[r²SCAN + spin-orbit coupling] TaMoN (P4/nmm) (remark: The undoped crystal's own electrons and holes change the coefficient by 10 μV/K or more up to 10²¹ per cm³ at 300 K, up to 10²¹ at 600 K and up to 10²¹ at 900 K, and the second set's often at heavier doping and lower temperature too. Those values hang on the overlap, and on giving electrons and holes the same relaxation time. r2SCAN can close a real gap. HSE06 gives these bands no gap): undoped Seebeck coefficient with scattering by density of states (300 K) = 8 μV/K, undoped Seebeck coefficient with scattering by density of states (600 K) = 16 μV/K, undoped Seebeck coefficient with scattering by density of states (900 K) = 19 μV/K
[r²SCAN + spin-orbit coupling] Sr2SnTe3 (Immm) (remark: The undoped crystal's own electrons and holes change the coefficient by 10 μV/K or more up to 10¹⁸ per cm³ at 900 K, and the second set's often at heavier doping and lower temperature too. Those values hang on the gap, and on giving electrons and holes the same relaxation time. r2SCAN usually makes a gap too narrow. HSE06 gives these bands a gap of 1.56 eV): undoped Seebeck coefficient with scattering by density of states (900 K) = -638 μV/K
[HSE06 + spin-orbit coupling] Cs2PdI2Br4 (I4/mmm): undoped Seebeck coefficient with scattering by density of states (600 K) = -838 μV/K, undoped Seebeck coefficient with scattering by density of states (900 K) = -604 μV/K
[HSE06 + spin-orbit coupling] B20 PdAl: undoped Seebeck coefficient with scattering by density of states (300 K) = -5 μV/K, undoped Seebeck coefficient with scattering by density of states (600 K) = -11 μV/K, undoped Seebeck coefficient with scattering by density of states (900 K) = -21 μV/K
[r²SCAN + spin-orbit coupling] ordered Hg0.25Cd0.75S (P-43m) (remark: The undoped crystal's own electrons and holes change the coefficient by 10 μV/K or more up to 10¹⁸ per cm³ at 900 K, and the second set's often at heavier doping and lower temperature too. Those values hang on the gap, and on giving electrons and holes the same relaxation time. r2SCAN usually makes a gap too narrow. HSE06 gives these bands a gap of 1.65 eV): undoped Seebeck coefficient with scattering by density of states (600 K) = -866 μV/K, undoped Seebeck coefficient with scattering by density of states (900 K) = -564 μV/K
[r²SCAN + spin-orbit coupling] MgSiAsP (Cc): undoped Seebeck coefficient with scattering by density of states (900 K) = -774 μV/K
[r²SCAN + spin-orbit coupling] NaCl-type lutetium bismuthide (remark: The undoped crystal's own electrons and holes change the coefficient by 10 μV/K or more up to 10²¹ per cm³ at 300 K, up to 10²¹ at 600 K and up to 10²¹ at 900 K, and the second set's often at heavier doping and lower temperature too. Those values, of which some even have their sign reversed, hang on the overlap, and on giving electrons and holes the same relaxation time. r2SCAN can close a real gap. HSE06 gives these bands no gap): undoped Seebeck coefficient with scattering by density of states (300 K) = 1 μV/K, undoped Seebeck coefficient with scattering by density of states (600 K) = 2 μV/K, undoped Seebeck coefficient with scattering by density of states (900 K) = 2 μV/K
[r²SCAN + spin-orbit coupling] TlBSe3 (Cc) (remark: The undoped crystal's own electrons and holes change the coefficient by 10 μV/K or more up to 10¹⁸ per cm³ at 900 K, and the second set's often at heavier doping and lower temperature too. Those values hang on the gap, and on giving electrons and holes the same relaxation time. r2SCAN usually makes a gap too narrow. HSE06 gives these bands a gap of 1.56 eV): undoped Seebeck coefficient with scattering by density of states (600 K) = -758 μV/K, undoped Seebeck coefficient with scattering by density of states (900 K) = -483 μV/K
[HSE06 + spin-orbit coupling] Ca6Ge2O (Fm-3m): undoped Seebeck coefficient with scattering by density of states (600 K) = -654 μV/K, undoped Seebeck coefficient with scattering by density of states (900 K) = -428 μV/K
[r²SCAN + spin-orbit coupling] SrAg2Te2 (P-3m1): undoped Seebeck coefficient with scattering by density of states (600 K) = -973 μV/K, undoped Seebeck coefficient with scattering by density of states (900 K) = -671 μV/K
[r²SCAN + spin-orbit coupling] Cu4TiS4 (I-42m): undoped Seebeck coefficient with scattering by density of states (900 K) = -542 μV/K
[r²SCAN + spin-orbit coupling] silver thioarsenate (Ag3AsS4) (Pmn21) (remark: The undoped crystal's own electrons and holes change the coefficient by 10 μV/K or more up to 10¹⁹ per cm³ at 900 K, and the second set's often at heavier doping and lower temperature too. Those values hang on the gap, and on giving electrons and holes the same relaxation time. r2SCAN usually makes a gap too narrow. HSE06 gives these bands a gap of 1.56 eV): undoped Seebeck coefficient with scattering by density of states (600 K) = -676 μV/K, undoped Seebeck coefficient with scattering by density of states (900 K) = -435 μV/K
[r²SCAN + spin-orbit coupling] Sr5Bi2O2 (P4/mmm) (remark: The undoped crystal's own electrons and holes change the coefficient by 10 μV/K or more up to 10¹⁸ per cm³ at 600 K and up to 10¹⁹ at 900 K, and the second set's often at heavier doping and lower temperature too. Those values hang on the gap, and on giving electrons and holes the same relaxation time. r2SCAN usually makes a gap too narrow. HSE06 gives these bands a gap of 0.63 eV): undoped Seebeck coefficient with scattering by density of states (300 K) = 257 μV/K, undoped Seebeck coefficient with scattering by density of states (600 K) = 92 μV/K, undoped Seebeck coefficient with scattering by density of states (900 K) = 18 μV/K
[r²SCAN + spin-orbit coupling] Ba4BiSbO (I4mm) (remark: The undoped crystal's own electrons and holes change the coefficient by 10 μV/K or more up to 10¹⁹ per cm³ at 900 K, and the second set's often at heavier doping and lower temperature too. Those values hang on the gap, and on giving electrons and holes the same relaxation time. r2SCAN usually makes a gap too narrow. HSE06 gives these bands a gap of 0.70 eV): undoped Seebeck coefficient with scattering by density of states (300 K) = -157 μV/K, undoped Seebeck coefficient with scattering by density of states (600 K) = -125 μV/K, undoped Seebeck coefficient with scattering by density of states (900 K) = -99 μV/K
[HSE06 + spin-orbit coupling] SrPt4As6 (C2/c): undoped Seebeck coefficient with scattering by density of states (300 K) = -394 μV/K, undoped Seebeck coefficient with scattering by density of states (600 K) = -296 μV/K, undoped Seebeck coefficient with scattering by density of states (900 K) = -244 μV/K
[r²SCAN + spin-orbit coupling] YbCuSb (P63/mmc) (remark: The undoped crystal's own electrons and holes change the coefficient by 10 μV/K or more up to 10²¹ per cm³ at 300 K, up to 10²¹ at 600 K and up to 10²¹ at 900 K, and the second set's often at heavier doping and lower temperature too. Those values, of which some even have their sign reversed, hang on the overlap, and on giving electrons and holes the same relaxation time. r2SCAN can close a real gap): undoped Seebeck coefficient with scattering by density of states (300 K) = -68 μV/K, undoped Seebeck coefficient with scattering by density of states (600 K) = -61 μV/K, undoped Seebeck coefficient with scattering by density of states (900 K) = -60 μV/K
[r²SCAN + spin-orbit coupling] SrPtO3 (Cmcm) (remark: The undoped crystal's own electrons and holes change the coefficient by 10 μV/K or more up to 10¹⁸ per cm³ at 900 K, and the second set's often at heavier doping and lower temperature too. Those values hang on the gap, and on giving electrons and holes the same relaxation time. r2SCAN usually makes a gap too narrow. HSE06 gives these bands a gap of 2.86 eV): undoped Seebeck coefficient with scattering by density of states (900 K) = -250 μV/K
[HSE06 + spin-orbit coupling] Na2Cu4S3 (C2/m): undoped Seebeck coefficient with scattering by density of states (600 K) = -338 μV/K, undoped Seebeck coefficient with scattering by density of states (900 K) = -156 μV/K
[HSE06 + spin-orbit coupling] YNbN2 (P63/mmc): undoped Seebeck coefficient with scattering by density of states (300 K) = 552 μV/K, undoped Seebeck coefficient with scattering by density of states (600 K) = 288 μV/K, undoped Seebeck coefficient with scattering by density of states (900 K) = 196 μV/K
[r²SCAN + spin-orbit coupling] Ca2PtO4 (Cmmm): undoped Seebeck coefficient with scattering by density of states (900 K) = 274 μV/K
[r²SCAN + spin-orbit coupling] cristobalite-like germanium diselenide (I-42d): undoped Seebeck coefficient with scattering by density of states (900 K) = -475 μV/K
[r²SCAN + spin-orbit coupling] GdFeO3-type BiRhO3 (remark: The undoped crystal's own electrons and holes change the coefficient by 10 μV/K or more up to 10¹⁹ per cm³ at 600 K and up to 10²⁰ at 900 K, and the second set's often at heavier doping and lower temperature too. Those values, of which some even have their sign reversed, hang on the gap, and on giving electrons and holes the same relaxation time. r2SCAN usually makes a gap too narrow. HSE06 gives these bands a gap of 1.65 eV): undoped Seebeck coefficient with scattering by density of states (300 K) = -272 μV/K, undoped Seebeck coefficient with scattering by density of states (600 K) = -238 μV/K, undoped Seebeck coefficient with scattering by density of states (900 K) = -186 μV/K
[HSE06 + spin-orbit coupling] KInTe2 (I4/mcm): undoped Seebeck coefficient with scattering by density of states (900 K) = -841 μV/K
[HSE06 + spin-orbit coupling] α-mercury(II) iodide: undoped Seebeck coefficient with scattering by density of states (900 K) = -945 μV/K